Calculated properties

Crystal, Space group, Functional, Maximum absolute site-projected moment within Re spheres [μB]
Re2O4Cl5, #2, HSE06, 0.31